Computed values

| compound | case | functional | remark | ⁷¹Ga quadrupolar coupling constant C_Q [MHz] | quadrupole asymmetry parameter η |
|---|---|---|---|---|---|
| amorphous ternary oxide containing gallium and zinc in a mole ratio of 1 to 2 | Ga atom (bonded to 4 O; 3.98 Å from the defect) at an O vacancy holding one H (charge +1; as H on metal; the missing O was bonded to 1 Ga and 3 Zn; nearest metals Ga at 1.9 Å, Zn at 2.0 Å, Zn at 2.5 Å, Zn at 2.6 Å and Zn at 3.5 Å) | r2SCAN | such values missed their lab check; a learned potential made the glass | 12.2 | 0.82 |